Simulation summary

At the the study of doping limits (r2SCAN+rVV10, against HSE06's band edges) level, In7As5Te3 (P3m1) shows a n-type doping limit below the conduction-band bottom of -0.28 eV and a p-type doping limit above the valence-band top of 0.99 eV.